Calculated properties

When an indium substitutional on silicon (In_Si) in beta-Si₃N₄ (charge -3, In relaxed off the site, like an interstitial beside a vacancy) is calculated with DFT-r2SCAN, the minimum principal value of the onsite force-constant tensor Φii of the indium atom is 6.9 eV/Å², the on-site force constant of In along the intermediate principal axis is 8.9 eV/Å² and the maximum principal value of the onsite force-constant tensor Φii of the indium atom is 18.7 eV/Å².